InGaZnO$_4$ quenched into the amorphous state at 3 K ps⁻¹, Ga atom (bonded to 5 O; 3.71 Å from the defect) at interstitial H (charge -1; as H on metal; nearest metals Zn at 1.6 Å, In at 1.8 Å, In at 3.4 Å, In at 3.4 Å and Zn at 3.4 Å) by LAK on r2SCAN geometries (remark: such values missed their lab check; a learned potential made the glass; usually not the lowest form at this charge; includes a lasting rearrangement of the glass) => C_Q (e²qQ/h) of ⁷¹Ga -16.7 MHz